DFT results

* calcium bismuth oxide (Ca₂Bi₂O₅) in P-1, #2: r2SCAN shifted to the HSE06 gap refractive index at long wavelengths 2.11, electronic permittivity 4.45, refractive index at 589 nm 2.19, birefringence at long wavelengths 0.074, birefringence at 589 nm 0.089, Abbe number 19